Computed values

- SnPtGe (space group F4̄3m): WC electronic density of states near the Fermi level (within about 0.4 eV) 0.421 states/eV per atom
- Mo2S2SeTe, sheet: DFT-HSE06 calculated largest gap near EF 1.955 eV, calculated energy gap between occupied and unoccupied states 1.955 eV
- Cs2PdSe2 (space group Pbam): HISS (remark: doubtful) directional harmonic mean hole mass ⟨1/mh*⟩⁻¹ 1.749 mₑ
- monoclinic yttria (space group C2/m), Sc incorporated on the Y sublattice (site 1 of 3), sublattice concentration 1/18: r²SCAN+rVV10 calculated largest gap near EF 4.552 eV, calculated energy gap between occupied and unoccupied states 4.552 eV [lab value: undoped Y2O3 (Ia-3): band gap 5.6 eV (approximate)]
- Ag₅Sn (space group Cmmm): DFT-HSE06 (remark: doubtful: it includes the strain energy of another functional's geometry) formation energy -0.01 eV per atom
- Mo2VSnS8 (space group P3m1), In substituting for Mo (site 1 of 2), 1 in 6: DFT-r2SCAN (remark: doubtful: it includes the strain energy of another functional's geometry) substitution energy E_sub 3.92 eV
- Ra2ZnTeO6 (space group Fm-3m), neutral Ra vacancy, 30-atom cell: MS1 net spin magnetic moment per cell 1.999 μ_B, maximum site-projected spin moment 0.197 μ_B
- MgZrRh (001) surface (space group Pnma), 16.3 Å thick: DFT-HSE06 electronic density of states near the Fermi level (within about 0.2 eV) 0.549 states/eV per atom
- Li₂BaMg₂Si₂ (101̄0) surface (space group R3̄m), 3.9 Å thick: rMS-RPBEl electronic density of states near the Fermi level (within about 0.2 eV) 0.336 states/eV per atom
- inverse spinel nickel gallate (space group Imma): WC (remark: not the ground state) maximum site-projected spin moment 1.556 μ_B
- VRh (101) surface (space group P4/mmm), 4.3 Å thick: WC (remark: doubtful: it includes the strain energy of another functional's geometry) surface energy 2.43 J/m2
- BaSeAsPO8 (space group Cm): SG4 (remark: doubtful) directional harmonic mean hole mass ⟨1/mh*⟩⁻¹ 3.021 mₑ
- Sr₂PdZnAl₆ (space group R3̄): DFT-r2SCAN unit cell dimension a 6.612 Å, c-axis lattice parameter 17.31 Å
- Sc2NiIn2Sn4 (space group Cmmm): SG4 calculated bandgap energy 0.00 eV
- strontium stannate (SrSnO₃) (space group Imma), P incorporated on the O sublattice (4-fold site), 16.7% P substitution: DFT-r2SCAN net spin magnetic moment per cell 1 μ_B, maximum site-projected spin moment 0.535 μ_B
- ordered CdSe₀.₅S₀.₅ (space group P4̄m2): PBEsol+D3 cell volume per atom 25.9 Å³/atom
- Fr3FeF6 (space group Fm-3m), (110) surface, 13.5 Å film: DFT-HSE06 electron affinity (EA) 1.86 eV
- BiSe2 (space group C2/m): rev-vdW-DF2 cell volume per atom 27.7 Å³/atom
- scandium tantalate (ScTaO₄) (space group Pnc2): mBJ photon energy at which the absorption coefficient reaches 10 μm⁻¹ 5.330 eV, optical reflectance for 589 nm light 12.37 %, refractive index at a wavelength of 589 nm 2.085, extinction coefficient at 589 nm 0.000, refractive index at a wavelength of 193 nm 2.888, extinction coefficient at 193 nm 1.107
- La₄IrZn₃ (space group Fmmm): DFT-PBEsol calculated bandgap energy 0.00 eV
- Ag₅In₂Sn (space group Pmmm): DFT-HSE06 formation energy -0.01 eV per atom
- Al₆BP₇ (space group R3m), neutral P vacancy (site 4 of 7), 56-atom supercell, referenced to the pure elements: MACE-MPA-0+D3(BJ) (machine-learned potential) E_f 3.17 eV
- Nb₄AlGeC₂ (space group P6̄m2): BEEF-vdW electronic density of states near the Fermi level (within about 0.4 eV) 0.428 states/eV per atom
- Pt₄Se₃SO₁₆ (space group Imm2): DFT-PBEsol (remark: doubtful: the cell and its end members may not have kept one structure) formation energy referenced to the Cmcm phases of PtSeO₄ and PtSO₄ 3.161 meV/atom
- TaVW4Mo2 (space group P-4m2), neutral W vacancy (site 3 of 3), 32-atom cell: r²SCAN+D3(BJ)-ATM electronic density of states near the Fermi level (within about 0.4 eV) 0.570 states/eV per atom
- MgGa₂SeSTe₂ (space group P1): HSE12s (remark: doubtful: it includes the strain energy of another functional's geometry) formation energy referenced to the P1 phases of MgGa₂Se₂Te₂ and MgGa₂S₂Te₂ 0.983 meV/atom
- Mg₄Au₅Cu (space group P4/mmm): DFT-HSE06 formation energy -0.49 eV per atom
- Sc₆RuIr₄ (space group Immm): BEEF-vdW electronic density of states near the Fermi level (within about 0.4 eV) 0.472 states/eV per atom, formation energy referenced to the Immm phases of Sc₆Ir₅ and Sc₆Ru₅ -8.514 meV/atom
- ZrCu₂Si₂ (space group Fmmm): DFT-PBEsol (remark: doubtful: it relaxed to a cell whose proportions differ from the given one's by over 8%) cell volume per atom 14.1 Å³/atom
- In₃Ga₄AlN₈ (space group R3m), Pb incorporated on the In sublattice (site 2 of 3), sublattice concentration 1/9: DFT-r2SCAN (remark: doubtful) net spin magnetic moment per cell 0.440 μ_B, maximum site-projected spin moment 0.131 μ_B
- chalcopyrite AGSe (space group I4̄2d): mBEEF calculated largest gap near EF 0.896 eV, calculated energy gap between occupied and unoccupied states 0.896 eV [lab value: band gap 1.8 eV (chalcopyrite, 298 K, direct)]
- GeS2 (space group P42/nmc), W substituting for Ge, 1 in 8: HSE06+D3(BJ) calculated largest gap near EF 0.380 eV, calculated energy gap between occupied and unoccupied states 0.380 eV [lab value: undoped GeS2 (phase not stated): band gap 3.4 eV]